Simulation summary

N12 predicts that Sn4GeS4Se (R3m) has a theoretical bandgap energy of 0.34 eV.
PBEsol+DMFT gives monoclinic Cr4CP3 (C2) (at p = 8 GPa) a theoretical bandgap energy of 0.00 eV.